Calculated properties

HfNbO4 in P-4m2
functional: MACE-MPA-0 (machine-learned potential)
energy of formation: -3.06 eV/atom

hexagonal Gd2O3 in P-3m1, -4.5% uniaxial strain along [1-100]
functional: DFT-r2SCAN
largest spin moment on one atom: 6.830 μB
energy relative to the unstrained cell: 10.37 meV/atom
uniaxial stress, positive in tension: -5.416 GPa

CuAl3 in P4/mmm
functional: DFT-r2SCAN
remark: doubtful
mean Fermi velocity: 10.62 10⁵ m/s

Na2Mn5Si4O14 in P1
functional: PBE+U
lattice constant a: 5.639 Å
lattice constant b: 7.834 Å
lattice constant c: 8.398 Å

Hf3S4Se2, two-dimensional structure
functional: DFT-PBE
ionization energy: 5.95 eV

ordered BiSbS1.5Se1.5 in R3m, pressure: 3 GPa
functional: PBE+D3(BJ)
change in volume: -6.064 %

MnCoPdNi in Pmmm, +0.5% (001) biaxial strain
functional: DFT-PBEsol
remark: doubtful
mean Fermi velocity: 2.394 10⁵ m/s

NbVC2 in R3m
functional: DFT-PBEsol
density: 5.609 g/cm³
mean distance to the nearest neighbour: 1.971 Å
lattice constant a: 3.277 Å
lattice constant c: 16.03 Å
mean distance from the V site to its 4 nearest neighbours: 1.949 Å